First-principles data

[HSE12] Ag4Mg6Ba in #187: near-Fermi-level density of states (DOS, window half-width ≈ 0.4 eV) = 0.462 states/eV per atom
[HSEsol] CoIrLaSi2 in #119: near-Fermi-level density of states (DOS, window half-width ≈ 0.4 eV) = 0.276 states/eV per atom